DFT results

Formula; Functional; Remark; Adsorption energy at the base of the step, with respect to an isolated atom (negative means binding) [eV]
Zr/Ag(100), single adatom at a close-packed step; RPBE; "the same calculation in r2SCAN+rVV10 missed its lab check on metal adatoms; the adatom is metastable, as it's lower once it enters or rearranges the surface; functionals disagree on its spin"; -3.355